[DFT-PBEsol] ordered Sn₀.₅Ge₀.₅O₂ (I4₁/amd): Hill-averaged shear modulus G_H = 74.94 GPa, Young's modulus (Voigt–Reuss–Hill average) = 198.5 GPa, single-crystal elastic constant C11 = 321.2 GPa, single-crystal elastic constant C12 = 75.57 GPa, single-crystal elastic constant C13 = 131.5 GPa
[PET-OMat-S (machine-learned potential)] CaCo7O12 (Im-3) (remark: not the ground state): Hill-averaged shear modulus G_H = 78.76 GPa, Young's modulus (Voigt–Reuss–Hill average) = 206.6 GPa, single-crystal elastic constant C11 = 298.7 GPa, single-crystal elastic constant C12 = 124.3 GPa, single-crystal elastic constant C44 = 73.60 GPa, ν_H = 0.311